First-principles data

crystal & space group & system & functional & remark & result & observed \\
\hline
Mn$_{2}$SiTe$_{4}$ & P-4m2, No. 115 & - & HSE06 & - & theoretical smallest direct band-gap energy E$_{g}$,dir 1.06 eV; theoretical electronic band gap E$_{g}$ with SOC included 0.92 eV & - \\
YSc$_{4}$N$_{5}$ & C2/m, No. 12 & - & r2SCAN & - & density ρ 4.67 g/cm^3; energy above the convex hull of competing phases 41 meV/atom; atomisation energy per atom 6.51 eV per atom & - \\
Zr2SiN4 & P21/m & - & r2SCAN & - & formation energy -1.46 eV per atom & - \\
spinel LiCr$_{2}$O$_{4}$ & - & - & r2SCAN+U & not an altermagnet & current spin polarization P (maximized over direction) 0.00 %; largest altermagnetic band splitting 0.00 eV; average altermagnetic (AM) splitting of opposite-spin bands 0.000 eV & - \\
Be$_{2}$C & P6$_{3}$mc, No. 186 & (0001) face & r2SCAN & may be polar & E$_{surf}$ 1.04 J/m2 & - \\
Ag$_{4}$Cu$_{5}$O$_{10}$ & P-1, No. 2 & - & r2SCAN & - & formation energy -0.47 eV per atom & - \\
Cu$_{2}$FeF$_{6}$ & P-1, No. 2 & - & r2SCAN+U & - & formation energy -1.97 eV per atom & - \\
Ba3(PO4)2 & R-3m & - & the RPA on formation and cohesion (on r2SCAN's orbitals) & - & random-phase-approximation (RPA) formation energy -3.16 eV per atom; cohesive energy in the random-phase approximation 5.60 eV per atom & formation enthalpy = -998 kcal/mol (298 K) \\
CdTe & P4$_{2}$/mnm, No. 136 & (301) face & r2SCAN+rVV10 & - & E$_{surf}$ 0.30 J/m2 & - \\
Tl$_{2}$Re$_{3}$Cl$_{18}$ & P1, No. 1 & (100) face & r2SCAN+rVV10 & may be polar & E$_{surf}$ 0.16 J/m2 & - \\
Na$_{2}$MgPb & P4/nmm, No. 129 & (001) face & r2SCAN & - & E$_{surf}$ 0.47 J/m2 & - \\
α-Si$_{3}$N$_{4}$ & - & - & r2SCAN & - & formation energy -1.28 eV per atom & formation enthalpy = -850.9 kJ/mol (α) \\
CoIrO$_{3}$ & P-42$_{1}$m, No. 113 & - & r2SCAN+U & - & V/N 11.2 Å³/atom & - \\
HfTaN$_{3}$ & Cmcm, No. 63 & - & B3LYP & - & theoretical energy gap 0.53 eV & - \\
Co$_{2}$Pd$_{4}$P & P4/mmm, No. 123 & (001) face & r2SCAN & - & E$_{surf}$ 1.35 J/m2 & - \\
Pt$_{4}$Ge & P4/mbm, No. 127 & - & r2SCAN & - & density ρ 18.57 g/cm^3; energy above the convex hull of competing phases 26 meV/atom; atomisation energy per atom 5.55 eV per atom; density of states at the Fermi level 0.74 per eV per atom & - \\